Relaxed structures from a DFT study of Ag on Ti's site in TiO2 (P42/mnm)

They can include metastable forms, forms that only their symmetry keeps from distorting, and reference structures, such as a clean host or a free molecule. Many lattices were held, and may come from another functional. Learned potentials proposed many of the starting structures, and made any amorphous part.

A supercell with the defect (1 Ag, 96 O and 47 Ti atoms, charge -2, net moment 1 μB), relaxed in HSE06:
144
Lattice="0 9.1924 8.8595 9.1924 0 -8.8595 0 9.1924 -8.8595" pbc="T T T"
O 7.773 7.777 -14.756
O 8.314 5.51 -13.298
O 5.493 8.305 -13.29
Ti 6.908 11.478 -13.262
O 8.295 10.09 -13.238
Ti 9.126 4.559 -11.814
O 7.782 7.787 -11.798
Ti 4.544 9.163 -11.816
Ti 9.185 9.194 -11.827
O 6.002 10.6 -11.806
O 7.785 12.384 -11.806
Ti 6.895 11.489 -10.359
O 8.298 5.492 -10.325
Ti 6.877 6.904 -10.341
O 5.483 8.296 -10.329
O 3.709 10.089 -10.343
O 8.293 10.092 -10.318
O 5.495 12.889 -10.338
O 8.297 14.677 -10.343
O 7.798 3.17 -8.864
O 5.998 5.999 -8.86
O 3.168 7.8 -8.855
O 7.785 7.786 -8.859
Ti 4.632 9.234 -8.856
Ti 9.191 9.189 -8.86
O 5.986 10.598 -8.861
O 7.787 12.398 -8.861
Ti 9.152 13.75 -8.856
Ti 4.597 13.785 -8.86
Ti 6.945 2.248 -7.404
O 5.494 3.699 -7.382
O 3.719 5.474 -7.375
O 8.296 5.485 -7.39
Ti 2.312 6.881 -7.401
Ti 6.905 6.886 -7.381
O 5.491 8.298 -7.394
O 3.703 10.08 -7.372
O 8.291 10.094 -7.401
Ti 2.307 11.493 -7.393
Ti 6.904 11.481 -7.352
O 5.487 12.896 -7.376
O 8.305 14.681 -7.372
Ti 6.89 16.069 -7.397
O 8.257 0.933 -7.223
O 1.023 8.17 -7.076
O 5.98 1.41 -5.889
O 3.195 3.191 -5.91
O 7.783 3.212 -5.889
Ti 9.163 4.547 -5.901
Ti 4.637 4.564 -5.924
O 1.45 5.923 -5.863
O 6.001 5.997 -5.91
O 3.27 7.743 -5.863
O 7.786 7.783 -5.921
Ti 0.048 9.141 -5.906
Ti 4.558 9.127 -5.904
O 1.414 10.611 -5.896
O 5.995 10.609 -5.918
O 3.2 12.398 -5.881
O 7.776 12.39 -5.919
Ti 4.59 13.79 -5.906
O 5.986 15.184 -5.881
O 8.286 10.099 -4.492
Ti 6.851 11.535 -4.467
Ti 2.301 2.31 -4.416
O 5.5 3.693 -4.432
O 3.713 5.48 -4.421
O 8.305 5.494 -4.43
Ti 2.338 6.857 -4.391
Ti 6.892 6.902 -4.419
O 0.906 8.286 -4.367
O 5.51 8.315 -4.421
O 3.682 10.071 -4.438
Ti 2.303 11.487 -4.439
O 0.887 12.891 -4.43
O 5.479 12.905 -4.439
O 3.692 14.692 -4.428
Ti 6.898 16.08 -4.444
O 3.205 3.201 -2.979
Ti 4.601 4.6 -2.954
O 5.991 5.987 -2.979
O 7.778 7.773 -2.963
Ti 9.145 9.25 -2.954
Ti 4.635 9.259 -2.954
O 5.922 10.643 -2.996
O 7.742 12.464 -2.996
Ti 0.03 13.84 -2.956
O 1.409 15.173 -2.971
O 3.211 16.977 -2.971
O 1.417 5.995 -2.941
O 3.198 7.776 -2.941
O 1.406 10.603 -2.938
O 3.19 12.389 -2.95
Ti 4.554 13.826 -2.934
O 5.996 15.194 -2.949
O 8.168 10.218 -1.784
O 0.932 17.451 -1.636
Ti 2.298 2.313 -1.463
O 0.887 3.703 -1.488
O 3.704 5.488 -1.484
Ti 2.29 6.901 -1.506
Ti 6.881 6.894 -1.466
O 0.901 8.291 -1.458
O 5.489 8.306 -1.488
O 3.701 10.087 -1.466
Ti 2.284 11.499 -1.478
Ti 6.878 11.506 -1.457
O 0.897 12.901 -1.469
O 5.473 12.912 -1.484
O 3.697 14.687 -1.477
Ti 2.244 16.14 -1.453
O 1.501 1.5 0
O 3.221 3.223 0
Ti 0.037 4.637 -0.002
O 1.405 5.986 0.002
O 5.968 5.969 0
O 7.69 7.689 0
O 3.206 7.787 0.002
Ti 4.557 9.153 -0.002
Ag 9.189 9.192 0
O 1.407 10.599 0
O 6.023 10.588 -0.005
O 3.194 12.387 0
Ti 4.593 13.787 0.001
O 1.394 15.217 0.005
O 0.895 3.708 1.484
O 3.696 5.496 1.479
Ti 2.299 6.894 1.501
O 0.899 8.293 1.458
O 5.485 8.297 1.483
O 3.708 10.089 1.469
Ti 2.309 11.479 1.482
O 0.895 12.894 1.466
O 1.407 6.002 2.946
O 3.191 7.785 2.946
O 1.41 10.598 2.937
Ti 0.007 9.193 2.968
Ti 4.648 9.222 2.958
Ti 0.069 13.827 2.955
Ti 2.283 6.911 4.404
O 0.897 8.296 4.378
O 3.699 10.081 4.43
O 0.879 12.875 4.438
O 1.42 10.606 5.896
